First-principles data

compound  symmetry  system  method  result
CrSe2  Pa-3  on the lattice of CrS2  TM  density of states within about 0.4 eV of the Fermi level 0.332 states/eV per atom; spin polarisation near the Fermi level -82.86 %; largest spin moment on one atom 2.256 μB
La6BiPSe4  C2/m  -  DFT-HSE06  formation energy -1.99 eV per atom
Cd4S3SeTe2Zn2  C2, No. 5  -  DFT-HSE06  lattice constant a 5.992 Å; lattice constant b 18.03 Å; lattice constant c 5.992 Å; density 5.186 g/cm³; mean distance to the nearest neighbour 2.533 Å; β of the conventional cell 90.22 °
intermetallic YHfAl  P4/nmm, No. 129  -  MACE-MPA-0 (machine-learned potential)  lowest optical phonon at the zone centre (negative if imaginary) 69.33 cm⁻¹